Simulation summary

Formula; Symmetry; System; Functional; Remark; Defect formation enthalpy ΔHf [eV]
As₄P; Cm; neutral P_{As} (site 8 of 8), 30-atom cell, P-rich; PBE+D3(BJ); -; 0.09
RuAl; R-3m; neutral Ru-on-Al antisite, under +1% of biaxial strain in the (111) plane, 32-atom cell, Ru-rich; PET-OMAD-S (machine-learned potential); -; 0.49
InGaAlP3; Cm; neutral P vacancy (next to 1 Al, 2 Ga and 1 In), under +1.6% of biaxial strain in the (100) plane (on the ordered crystal's own axes), 36-atom cell, from the pure elements; DFT-LDA; doubtful: it includes the strain energy of another functional's geometry; 3.44
ordered Ge₁.₅Si₁.₅N₄; C2; neutral V_{N} (site 4 of 4), 28-atom cell, from the pure elements; GGA-PBE; doubtful: it includes the strain energy of another functional's geometry; 3.97
TaWSi₄; C2/m; neutral V_{W}, 36-atom cell, from the pure elements; GGA-PBE; -; 3.73
Li₂NbBiO₆; R3; neutral V_{Li} (3-fold site), 40-atom cell, from the pure elements; PET-OMat-S (machine-learned potential); -; 4.91
H₄PF; P6₃mc; neutral V_{H} (next to 1 F), 36-atom cell, from the pure elements; PBE+D3; doubtful: it includes the strain energy of another functional's geometry; 1.90
α-zirconium; P6₃/mmc; neutral Hᵢ, 36-atom cell, from the pure elements; GGA-PBEsol; -; -0.59